Zr2NiSi2 (C2/m), (010) surface, 3.9 Å film
functional: EV93
density of states within about 0.2 eV of the Fermi level: 0.705 states/eV per atom

AlPS4 (No. 12), two-dimensional structure, 1L
functional: HLE16
ionization energy: 7.86 eV

Ag4CuIn (No. 8), neutral copper antisite on the silver site (CuAg) (next to 8 Ag and 4 In), 36-site supercell, all Δμ = 0 relative to the elemental phases
functional: SevenNet-l3i5 (machine-learned potential)
formation energy: 0.22 eV

B2 RhGa (Pm-3m), (110) surface, 10.6 Å film
functional: DFT (r2SCAN)
mean distance to the nearest neighbour: 2.549 Å
distance between the film's outermost nuclei: 8.803 Å
shortest distance between two atoms: 2.498 Å

(100)-oriented AuBa surface (No. 62), 4.1 Å thick
functional: optB88-vdW
remark: doubtful
density of states within about 0.2 eV of the Fermi level: 1.388 states/eV per atom

CuFePdPt (No. 119), palladium-site lead (PbPd), 1 of 8 replaced
functional: MS-PBEl
remark: doubtful
net spin moment of the cell: 30.76 μB

H2HfS2 (No. 12)
functional: HSE06+D3(BJ)
calculated band gap: 2.06 eV

Ag4In4Se5S3 (P1)
functional: MACE-MPA-0 (machine-learned potential)
volume: 27.8 Å³/atom

(11-20)-oriented C2GeTi4Zn surface (No. 187), 7.6 Å thick
functional: PET-MAD-S 1.6 (machine-learned potential)
surface energy: 2.43 J/m2

MnRh2S4 (No. 141), manganese-site copper (CuMn), 1 of 4 replaced
functional: PBEsol+SOC
net spin moment of the cell: 4.005 μB
largest spin moment on one atom: 3.894 μB
largest orbital moment on one atom, in size: 0.017 μB

AsGa6N3P2 (No. 21), gallium-site mercury (HgGa) (site 2 of 2), Hg doping level: 16.7%
functional: hybrid DFT (HSE06)
remark: doubtful: the cells may be in different spin or electronic states, so their differences needn't come from the stated change
calculated widest gap near the Fermi level: 0.615 eV

GaNTi2 MAX phase, titanium-site hafnium (HfTi), 1 of 16 replaced
functional: DFT-PBEsol
density of states within about 0.4 eV of the Fermi level: 0.427 states/eV per atom

Cl10Li2Pb3Sn (No. 1)
functional: hybrid DFT (HSE06)
remark: doubtful: it includes the strain energy of another functional's geometry
energy of mixing from LiSn2Cl5 and LiPb2Cl5 in the P1 structure: 0.347 meV/atom

(100)-oriented BaCoSi surface (No. 129), 7.8 Å thick
functional: r²SCAN+rVV10
work function: 2.83 eV

AuFe16Ir (No. 12)
functional: PBEsol+DMFT
calculated band gap: 0.00 eV

Cd2MgO7Zn4 (No. 8), neutral interstitial oxygen (O_i), 42 atoms per supercell
functional: DSH
calculated widest gap near the Fermi level: 3.335 eV
calculated gap between filled and empty levels: 3.335 eV

AgIn4La5 (No. 123)
functional: DFT-PBEsol
volume: 28.7 Å³/atom

Hf2PtAu (P21/m)
functional: r²SCAN+SOC
density of states within about 0.2 eV of the Fermi level: 0.535 states/eV per atom

SrRh6SbAs3 (P-6m2), neutral Sr interstitial, 33-atom cell, from the pure elements
functional: DFT (r2SCAN)
remark: doubtful
formation energy: 6.15 eV

(100)-oriented F5K2NaOTi surface (No. 107), 5.9 Å thick
functional: HSE12s
calculated smallest direct gap: 6.695 eV

HfVGa (P4/nmm), (100) surface, 3.7 Å film
functional: DFT (LDA)
work function: 4.14 eV

AlZn3 (No. 139), aluminum-site indium (InAl), 1 of 8 replaced
functional: r²SCAN+D3(BJ)
substitution energy: 0.38 eV

AlLa6Sb2 (No. 189)
functional: DFT-PBEsol
remark: without LO-TO splitting
highest zone-center phonon frequency: 297 cm-1

In5Pt (No. 140), neutral indium vacancy defect (VIn) (10-fold site), 24 atoms per supercell
functional: optPBE-vdW
remark: doubtful
density of states within about 0.4 eV of the Fermi level: 0.395 states/eV per atom